Calculated properties

crystal & symmetry & theory & remark & highest Γ-point phonon frequency [1/cm] \\
\hline
Ni5 Ti1 & #216 & MACE-MPA-0 (machine-learned potential) & without LO-TO splitting & 395 \\